Computed values

formula; method; remark; electron barrier [eV]; hole barrier [eV]
MoB2(10-11)/hexagonal CdSe(10-10); r2SCAN+rVV10 with HSE06 band edges; this method failed a lab check: a barrier's change between two metals on one substrate; 0.224; 1.23
NdCd(100)/SrTiN2(001); r2SCAN+rVV10 with HSE06 band edges; "this method failed a lab check: a barrier's change between two metals on one substrate; 4f levels left out"; -0.172; 2.09
Pm-3m NdCd(100) on Fm-3m BaO(100); r2SCAN+rVV10 with HSE06 band edges; "this method failed a lab check: a barrier's change between two metals on one substrate; 4f levels left out"; 0.0398; 3.19
monolayer MoSSe (Se side down) on IrO2(110); r2SCAN+rVV10 with HSE06 band edges; this method failed a lab check: a barrier's change between two contacts, against spectra; 1.78; 0.168
Pd(111)/1L MoSSe (Se side down); r2SCAN+rVV10 with HSE06 band edges; this method failed a lab check: a barrier's change between two contacts, against spectra; 1.14; 0.806
Fm-3m TiN(100) on I4/mmm K2HgO2(001); r2SCAN+rVV10 with HSE06 band edges; this method failed a lab check: a barrier's change between two metals on one substrate; 0.270; 3.02
Ni2Ge contact to Ga2AsSb(110); r2SCAN with HSE06 band edges; "this method failed a lab check: a barrier's change between two contacts on one III–V crystal; this method failed a lab check: a barrier's change between two nitrides or other such compounds on Si or Ge"; 0.0828; 0.329
Cu(100)/BaSnO3(100); r2SCAN+rVV10 with HSE06 band edges; this method failed a lab check: a barrier's change between two metals on one substrate; -0.412; 3.00